LiRh6Si4 (P-6m2, hexagonal); DFT (PBEsol); ΔHf: -0.81 eV per atom
Sc3YAl8 (P3m1, trigonal); r2SCAN meta-GGA; ΔHf: -0.54 eV per atom
BaCa2Si6 (R-3, rhombohedral); r2SCAN meta-GGA; ΔHf: -0.39 eV per atom
MgSbSe2I (C2/m, monoclinic); DFT-LDA; ΔHf: -0.82 eV per atom
CuZr2As3 (P-4m2, tetragonal); r2SCAN meta-GGA; ΔHf: -0.82 eV per atom
Ga4AlN2As3 (R3m, rhombohedral); r2SCAN meta-GGA; ΔHf: -0.25 eV per atom
Ba2SbBr (P4/mmm, tetragonal); SOGGA; ΔHf: -1.51 eV per atom
Fe3RuSi4 (Im-3m, cubic); DFT (PBEsol); ΔHf: -0.60 eV per atom
K2RhO2F (P-3m1); DFT (PBEsol); ΔHf: -1.61 eV per atom
AuCuHgGeS4 (I-4, tetragonal); PET-OMAD-S (machine-learned potential); ΔHf: -0.22 eV per atom
L10 VPt; DFT (PBEsol); ΔHf: -0.57 eV per atom
RbAgAsCl6 (C2, monoclinic); DFT (PBEsol); ΔHf: -0.90 eV per atom